compound  symmetry  functional  remark  result
BaYIr4  F-43m  DFT-r2SCAN  the magnetic order is undecided  size of the spin polarisation at Fermi level 20 %; lead of parallel spins over the best other order 0.0 meV per magnetic atom
GdCo3B2  #191  DFT-r2SCAN  the magnetic order is undecided  size of the spin polarisation at Fermi level 15 %